Computed values

LaPd₅Al₂ [I4/mmm], neutral La vacancy, 32-atom host supercell, chemical potentials taken from the elemental phases / r2SCAN-L (remark: doubtful: it includes the strain energy of another functional's geometry) / E_f 3.7 eV
Ba2Se3 [Cmc21], neutral Se interstitial, 30-atom cell, Se-rich / BLYP (remark: doubtful: it includes the strain energy of another functional's geometry) / E_f 0.5 eV
Zn₇S₄Se₃ [R3], neutral S vacancy (site 2 of 2), 28-atom host supercell, chemical potentials taken from the elemental phases / hybrid DFT (HSE06) / E_f 4.0 eV
ordered In₀.₈₇₅Al₀.₁₂₅ [Fm3̄m], neutral In vacancy (next to 2 Al and 10 In), supercell of 32 atoms, under aluminum-rich conditions / MS1 (remark: doubtful: it includes the strain energy of another functional's geometry) / E_f 0.2 eV
PtPdNi₂Si₂ [P4mm], neutral antisite Ni on the Pt sublattice, 24-atom host supercell, chemical potentials taken from the elemental phases / LAK (remark: doubtful: it includes the strain energy of another functional's geometry) / E_f 0.8 eV
BaCoGa₄ [Pmma], neutral Ga vacancy (7-fold site), 24-atom host supercell, chemical potentials taken from the elemental phases / hybrid DFT (HSE06) (remark: doubtful: it includes the strain energy of another functional's geometry) / E_f 1.5 eV
BaCaAu₂Sb₂ [P3̄m1], neutral Ba vacancy, 24-atom host supercell, chemical potentials taken from the elemental phases / DFT (PBEsol) / E_f 3.7 eV
In₃GaAl₃P₇ [Imm2], neutral In vacancy (site 3 of 3), 28-atom host supercell, chemical potentials taken from the elemental phases / hybrid DFT (HSE06) (remark: doubtful: it includes the strain energy of another functional's geometry) / E_f 5.2 eV